First-principles data

Within rev-vdW-DF2//r2SCAN+rVV10, the ligand transfer F* + SiCl4 → Cl* + SiFCl3, which hands Cl to a top Li atom (originally bonded to 5 F) on LiF(100) (1.18 nm² cell) (remark: r2SCAN+rVV10 missed its lab check on barriers; a higher saddle may lie on the way; a lower path may exist; the saddle covers only a later part of the step; the saddle covers only part of the step) is found to have a reverse activation barrier relative to the adsorbed products of 1.09 eV.